Computed values

La2Pd6B (R-3m) by HSE06 hybrid DFT → density of states within about 0.4 eV of the Fermi level 0.231 states/eV per atom
rhombohedral titanium silicide Ti₅Si (R32), neutral silicon vacancy (VSi), 24-atom simulation cell, Ti-rich chemical potentials by DFT (PBEsol) → defect formation energy 2.4 eV
trigonal Ga₄Al₄Se₇S (P3m1), neutral selenium on the gallium site (SeGa) (site 1 of 4), calculated in a cell of 48 atoms by r2SCAN+D3(BJ) → net spin moment of the cell 1 μB, largest spin moment on one atom 0.279 μB
monoclinic indium bismuth oxide In₂BiO₅ (C2/c), chlorine replacing oxygen (ClO) (next to 2 Bi and 2 In), 1 in every 20 substituted by DFT (PBEsol) (remark: doubtful: the average over energy may be far from the value at the Fermi level itself, and can even change the other way) → density of states within about 0.4 eV of the Fermi level 0.232 states/eV per atom